Q: What does HSE06 on r2SCAN+rVV10 geometries give for a substrate-free HfO<sub>2</sub> film with a thickness of 6 cation layers, cut parallel to the (001) plane of the polar Pca21 crystal (biaxially strained by -1.5%, bare surfaces, polar axis [001], surface polarity assigned as cut) (remark: not checked against measurements; the film left that phase as it relaxed, and what it became depends on the search)?
A: The (E<sub>slab</sub> − N·E<sub>bulk</sub>)/(2A), with E<sub>bulk</sub> at the same strain as the slab is 1.337 J/m², the energy relative to the unstrained bulk monoclinic (P21/c) phase is 452.2 meV per cation and the vacuum level on the side the polarization points toward minus that on the opposite side is 0.00 eV.

Task: estimate the PBEsol on r2SCAN+rVV10 geometries result for an isolated slab with 8 metal-atom layers built from bulk P42/nmc Hf<sub>0.5</sub>Zr<sub>0.5</sub>O<sub>2</sub> in the (100) orientation (bare slab biaxially strained by +1.5%, Hf and Zr on alternating cation planes, indices based on a 3.6 × 3.6 × 5.2 Å unit cell) (remark: not checked against measurements; the film left that phase as it relaxed, and what it became depends on the search).
Answer: (E<sub>slab</sub> − N·E<sub>bulk</sub>)/(2A), with E<sub>bulk</sub> at the same strain as the slab 1.204 J/m², energy relative to the unstrained bulk monoclinic (P21/c) phase 481.8 meV per cation and absolute vacuum-level difference between the two surfaces 0.00 eV

Q: What does LDA on r2SCAN+rVV10 geometries give for a free-standing (100) film of 2 cation layers cut from non-polar orthorhombic (Pbcn) ZrO2 (indexed on a 5.0 × 5.6 × 5.2 Å cell, bare) (remark: not checked against measurements; the Pbcn crystal isn't quite a minimum; the film left that phase as it relaxed, and what it became depends on the search)?
A: The surface excess energy per unit area relative to the parent crystal, averaged over both sides is 1.367 J/m², the energy difference E − E<sub>m</sub> (m: bulk monoclinic P21/c phase) is 1439.6 meV per cation and the absolute vacuum-level difference between the two surfaces is 0.00 eV.